Simulation summary

Al6 As5 Sb1 (C222), at 2 GPa by DFT (r2SCAN) (remark: without LO-TO splitting) => ω_max(Γ) 395 cm^-1
InGa2BP4 (Pm) by GFN1-xTB (tight binding) (remark: without LO-TO splitting) => ω_max(Γ) 527 cm^-1
Cr6AlGe (Pm-3), on the lattice of Mo6AlGe by DFT-PBEsol (remark: without LO-TO splitting) => ω_max(Γ) 285 cm^-1
3R-NbSe2, -0.5% uniaxial strain along [11-20] by rVV10 (remark: without LO-TO splitting) => ω_max(Γ) 266 cm^-1
Mg2 Pd3 Zn1 (P4/mmm) by DFT-PBEsol (remark: without LO-TO splitting) => ω_max(Γ) 294 cm^-1
Ag2 Au1 Mg3 (P4/mmm) by PET-MAD-S 1.6 (machine-learned potential) (remark: without LO-TO splitting) => ω_max(Γ) 263 cm^-1
Ge3 S5 Se1 (Cm) by r²SCAN+D3(BJ) (remark: without LO-TO splitting) => ω_max(Γ) 389 cm^-1
Be2CuGaS4 (I-42m) by PET-MAD-S 1.6 (machine-learned potential) (remark: without LO-TO splitting) => ω_max(Γ) 563 cm^-1